Simulation summary

GGA-PBEsol gives ScSbTe(100) surface (space group #62) (film 15.0 angstroms in thickness) a mean density of states in a window of roughly ±0.2 eV centred on EF of 0.340 states/eV per atom.
MVS gives La6C2N (space group C2/m) a mean density of states in a window of roughly ±0.2 eV centred on EF of 0.899 states/eV per atom.
r²SCAN predicts that Au2NiLa(010) surface (space group #63) (film 14.6 angstroms in thickness) has a mean density of states in a window of roughly ±0.2 eV centred on EF of 0.570 states/eV per atom.
rMS-RPBEl gives Sn2AuPdSr(100) surface (space group #129) (film 9.3 angstroms in thickness) a mean density of states in a window of roughly ±0.2 eV centred on EF of 0.543 states/eV per atom.
optB88-vdW predicts that a slab cut parallel to the (110) plane of ZnAg5Mg4 (~9 Å thick) (remark: doubtful) has a mean density of states in a window of roughly ±0.2 eV centred on EF of 0.361 states/eV per atom.
r²SCAN predicts that Ga2CuPtCa(100) surface (space group #129) (film 8.5 angstroms in thickness) (remark: doubtful: the cells may differ in a second way, such as a distortion that only some of them made, so their differences needn't come from the stated change) has a mean density of states in a window of roughly ±0.2 eV centred on EF of 0.461 states/eV per atom.
GGA-PBEsol predicts that In2Ti4Hf2C(101) surface (space group #139) (film 14.7 angstroms in thickness) has a mean density of states in a window of roughly ±0.2 eV centred on EF of 1.128 states/eV per atom.
GGA-PBEsol gives Au5Pd7(100) surface (space group #12) (film 19.2 angstroms in thickness) a mean density of states in a window of roughly ±0.2 eV centred on EF of 1.303 states/eV per atom.
GGA-PBEsol gives AlSc2Y (space group #99) a mean density of states in a window of roughly ±0.2 eV centred on EF of 1.147 states/eV per atom, a mean Fermi speed of 2.109 10⁵ m/s, a Voigt–Reuss–Hill shear modulus of 31.68 GPa, an aggregate Young's modulus Y (VRH) of 80.81 GPa, an elastic constant C11 of 95.71 GPa and an elastic constant C12 of 26.45 GPa.
HSE gives Mo4W2Ta(110) surface (space group #107) (film 4.5 angstroms in thickness) a mean density of states in a window of roughly ±0.2 eV centred on EF of 0.891 states/eV per atom.
HSE gives a slab cut parallel to the (10-10) plane of GaIn2Mg3Ca3 (slab thickness of about 14 Å, indexed in the ordered cell, Ca atoms nearest the surface replaced with Li) (remark: doubtful) a mean density of states in a window of roughly ±0.2 eV centred on EF of 0.350 states/eV per atom.
GGA-PBEsol gives the (11-20) surface of AlSnS2 (space group R-3m) (6.9 Å film) a mean density of states in a window of roughly ±0.2 eV centred on EF of 0.200 states/eV per atom.
GGA-PBEsol predicts that Pd2Ti(001) surface (space group #139) (film 17.2 angstroms in thickness) has a mean density of states in a window of roughly ±0.2 eV centred on EF of 0.855 states/eV per atom.
HSE predicts that Cu5Ta(110) surface (space group #123) (film 5.7 angstroms in thickness) (remark: doubtful) has a mean density of states in a window of roughly ±0.2 eV centred on EF of 0.375 states/eV per atom.
GGA-PBEsol predicts that a slab cut parallel to the (001) plane of PdIrHf2 (slab thickness of about 9 Å, indexed in the ordered cell, Ir atoms nearest the surface replaced with Co) has a mean density of states in a window of roughly ±0.2 eV centred on EF of 0.751 states/eV per atom.
r²SCAN gives ZnV4C2S(11-20) surface (space group #187) (film 4.5 angstroms in thickness) a mean density of states in a window of roughly ±0.2 eV centred on EF of 0.553 states/eV per atom.